{"formula": "LaPa3N4", "sg": "No. 65", "case": "(021) surface plane", "xc": "r²SCAN", "work function φ [eV]": 2.35}
{"formula": "VTc2As", "sg": "No. 225", "case": "(311) surface plane", "xc": "r2SCAN+rVV10", "work function φ [eV]": 4.38}
{"formula": "ZrNi3P3", "sg": "No. 139", "case": "(001) surface plane, NM calculation", "xc": "r²SCAN", "work function φ [eV]": 5.25}
{"formula": "La3Ru", "sg": "No. 62", "case": "(011) surface plane", "xc": "r²SCAN", "work function φ [eV]": 2.58}
{"formula": "Ru3Al2Si", "sg": "No. 65", "case": "(110) surface plane", "xc": "r²SCAN", "work function φ [eV]": 4.30}
{"formula": "Ta3B2", "sg": "No. 127", "case": "(201) surface plane", "xc": "r²SCAN", "work function φ [eV]": 4.45}
{"formula": "LaIr2Ga2", "sg": "No. 129", "case": "(103) surface plane", "xc": "r²SCAN", "work function φ [eV]": 4.03}
{"formula": "YZr2", "sg": "No. 191", "case": "(21-30) surface plane", "xc": "r²SCAN", "work function φ [eV]": 3.56}